DFT results

Calculations on the gas-phase dissociative ionization e⁻ + YH(tBu)2 → Y(tBu)2 + H⁺ + 2 e⁻ with B2GP-PLYP-D3(BJ)//ωB97X-D3(BJ) (remark: not checked against measurements) yield a thermochemical reaction threshold ΔE(0 K) of 16.58 eV.

With ωB97M-V//ωB97X-D3(BJ), we obtain for the gas-phase dissociative ionization e⁻ + BH(iPr)2 → BH(iPr) + iPr⁺ + 2 e⁻ (remark: not checked against measurements) a thermochemical reaction threshold ΔE(0 K) of 11.43 eV.